RbNaTa2O6 [R3m]; LDA; calculated E_g^dir 2.23 eV
PtIrO4 [Cmmm]; r²SCAN; mass per unit volume 11.56 g/cc; E_hull (compound itself excluded from the hull) 29 meV/atom; atomization energy per atom 4.79 eV atom⁻¹; electronic DOS g(E_F) 0.33 per eV per atom
ScTc2 [Fd-3m]; PBEsol with the coupling to phonons; linear specific heat coefficient 14.89 mJ/(mol K²)
BaAuBi [P6_3/mmc]; r²SCAN+rVV10; highest ²⁰⁹Bi NQR frequency 107.6 MHz